With transition-state theory on rev-vdW-DF2//r2SCAN+rVV10, we obtain for the reaction CH3* + H* → CH4(g) (recombinative desorption) at two bonded surface atoms (Si-CH3 and Si-H) on otherwise hydrogen-covered silicon (110) surface (1.25 nm² cell) (remark: r2SCAN+rVV10 missed its lab check on barriers) a log10 k_IS→TS (k in s⁻¹, IS = start of the path) at 400 °C of -7.4, a log10 k_IS→TS (k in s⁻¹, IS = start of the path) at 600 °C of -2.7, a log10 k_IS→TS (k in s⁻¹, IS = start of the path) at 800 °C of 0.4 and a log10 k_IS→TS (k in s⁻¹, IS = start of the path) at 1000 °C of 2.4. With transition-state theory on rev-vdW-DF2//r2SCAN+rVV10, we obtain for the reaction Si2H6(g) → SiH3* + SiH3* (dissociative adsorption) at two neighbouring rebonded atoms at a step's foot (bare Ge and bare Ge) on otherwise H-terminated Si(001)-(2×1) with rebonded SB steps (4.73 nm² cell) (remark: r2SCAN+rVV10 missed its lab check on barriers) a log10 of the rate constant in s⁻¹ from the adsorbed state at 800 °C of 10.3 and a log10 of the rate constant in s⁻¹ from the adsorbed state at 1000 °C of 10.6. Calculations on the reaction O-H* + SiH4 → O-SiH3* + H2 (first ligand exchange) on α-cristobalite SiO2(101) with 4.9 single silanols per nm² (1.63 nm² cell) with transition-state theory on rev-vdW-DF2//r2SCAN+rVV10 (remark: r2SCAN+rVV10 missed its lab check on barriers) yield a log10 of the rate constant in s⁻¹ from the adsorbed state at 300 °C of -2.2.